Au(SeO3)Cl (P-1, #2), S incorporated on the Cl sublattice, Wyckoff 2i, x = 0.27, y = 0.2, z = 0.43, at equilibrium with the decomposition phases / r2SCAN+rVV10 with HSE06 band edges / defect formation energy at mid-gap: 5.06 eV
calcium gallium oxide Ca2Ga2O5 (Ima2, #46), (0 1 0) surface, half a layer of O termination above O / r2SCAN meta-GGA / computed surface band gap: 2.79 eV
Rb2GeS3 (1 1 -1) (C2/m, #12), Rb termination above S / r2SCAN+rVV10 / tensile surface stress τ averaged over in-plane directions: 0.0 N/m
zinc-blende ZnSe, Zn monovacancy next to Cl incorporated on the Se sublattice / r2SCAN meta-GGA / lowest energy found relative to the nearest-neighbour configuration for defects 4.7 Å apart in charge state -1: 0.57 eV
BaPd3Cu2 (P6/mmm), (10-11) surface, ending in Cu over Pd / r2SCAN meta-GGA / E_vac − E_F: 4.17 eV
Ti-Cr compound TiCr2 (Fd-3m, #227), (3 1 1) surface, Ti termination above 3 Cr / r2SCAN meta-GGA / E_vac − E_F: 4.10 eV
silicon diphosphate (P63/m, #176), F incorporated on the O sublattice, 12i position, fractional coordinates 0.06, 0.33, 0.09 / DD-RSH-CAM / charge-state transition level (-/+) referenced to the VBM: 6.65 eV / charge-state transition level (-/+) under the CBM: 4.53 eV
ordered CdSe0.25S0.75 (Pmn21, #31), Fe incorporated on the Cd sublattice, 4b (0.24 0.66 0.98), allowed μ_i giving the lowest defect E_form / r2SCAN+rVV10 with HSE06 band edges / defect formation energy at mid-gap: 0.28 eV
TiNb3B4 (Pmm2), (001) surface, ending in Ti over B / r2SCAN meta-GGA / E_vac − E_F: 3.49 eV
barium rhodium selenide Ba8Rh3Se (R-3m, #166) / r2SCAN+rVV10 / relaxation strain of the exfoliated layer: 0.2 % / bulk interlayer spacing: 7.22 angstrom / shortest interlayer contact distance d_min: 4.74 angstrom
strontium iridium boride SrIr2B2 (Fddd, #70), (0 1 0) surface, B termination above SrIr2 / r2SCAN meta-GGA / surface energy γ: 1.78 J m-2
thulium actinium tungsten oxide TmAcWO6 (P312, #149), Mg incorporated on the Tm sublattice / r2SCAN with HSE06 band edges (remark: 4f levels left out) / charge-state transition level (-/0) referenced to the VBM: 1.24 eV / charge-state transition level (-/0) under the CBM: 3.44 eV
AgIn2AsS2 (I-4m2, #119), Mg incorporated on the In sublattice, under the most favorable growth conditions for the defect / r2SCAN+rVV10 with HSE06 band edges / defect formation energy at mid-gap: 1.35 eV
barium aluminum sulfide Ba2AlS4 (P-1, #2), (1 0 0) surface, S termination above AlS, from the bulk band edges / HSE06 hybrid DFT / electron affinity (EA): 2.36 eV
bismuth indium sulfide Bi3In5S12 (C2/m, #12), Bi monovacancy, 4i, frac. coords. 0.45 0 0.29, growth conditions minimizing the defect's E_form / r2SCAN with HSE06 band edges (remark: further charges may be stable) / formation energy at the VBM for charge state +1: 0.43 eV / formation energy at the VBM for charge state 0: 1.67 eV / formation energy at the VBM for charge state -1: 2.28 eV / formation energy at the VBM for charge state -3: 4.14 eV
Ti(SeO3)2 (P21/c, #14) / r2SCAN meta-GGA / convex hull distance ΔE_hull: 0.0 meV/atom / atomization energy per atom: 4.61 eV/atom / D_calc: 3.94 g cm⁻³